We ran r2SCAN+rVV10 with HSE06 band edges on the I41/a CaMoO4(101)/C2/c BiVO4(11-1) heterojunction, lattice match 2 and found that its band offset VBM(CaMoO4) − VBM(BiVO4) is -1.07 eV and its band offset CBM(CaMoO4) − CBM(BiVO4) is 0.610 eV. When I4/mmm TiH2(101) on F-43m AlP(110) is calculated with r2SCAN+rVV10, the closest atomic contact across the interface is 2.21 Å and the interface dipole potential step ΔV is -0.312 eV. When the Pmc21 AlGaN2(100) [wurtzite (11-20)]/Cmcm Ta3N5(110) heterojunction is calculated with r2SCAN+rVV10 with HSE06 band edges, the band offset VBM(AlGaN2) − VBM(Ta3N5) is -0.208 eV and the band offset CBM(AlGaN2) − CBM(Ta3N5) is 1.95 eV. We ran DFT-r2SCAN on Sc3ZrO (Pm-3m, no. 221) (spin-paired calculation) and found that its formation enthalpy is -1.16 eV atom⁻¹. We ran r2SCAN+rVV10 on Fm-3m BaF2(110) on R-3m CuInO2(01-12) and found that its work per unit area to separate the interface into two free surfaces is 0.833 J m-2, its closest atomic contact across the interface is 2.13 Å and its interface dipole potential step ΔV is -1.18 eV. When Fm-3m Pt(111) on P-3m1 La2O2S(01-11) is calculated with r2SCAN+rVV10, the closest atomic contact across the interface is 2.07 Å and the interface dipole potential step ΔV is 2.04 eV. When R32 Ni3Se2(10-11) on P42/mnm ZnSb2O6(100) is calculated with r2SCAN+rVV10 with HSE06 band edges (remark: this method failed a lab check: a barrier's change between two metals on one substrate), the Schottky barrier Φ_n is -0.178 eV and the Schottky barrier Φ_p is 2.99 eV. We ran r2SCAN+rVV10 on F-43m CuBr(110) on P-4m2 AlInP2(112) [zincblende (110)], fit 2 and found that its work per unit area to separate the interface into two free surfaces is 1.15 J m-2, its closest atomic contact across the interface is 2.17 Å and its interface dipole potential step ΔV is -0.157 eV. We ran r2SCAN with HSE06 band edges on Ir3Hf on amorphous HfO2 (remark: a learned potential made the glass; doubtful) and found that its Schottky barrier Φ_p is 3.62 eV. We ran r2SCAN+rVV10 on I4/mmm Y2BiO2(001) on P42/mnm SnO2(100) and found that its closest atomic contact across the interface is 2.27 Å and its interface dipole potential step ΔV is -1.57 eV. When L12 Pt3In (Pm-3m, no. 221) is calculated with DFT-r2SCAN, the formation enthalpy is -0.43 eV atom⁻¹. When the MoTeS/MoSeTe vdW heterojunction is calculated with r2SCAN+rVV10 with HSE06 band edges (remark: unreliable, as it has next to no gap), the band offset CBM(MoTeS) − CBM(MoSeTe) is -1.18 eV.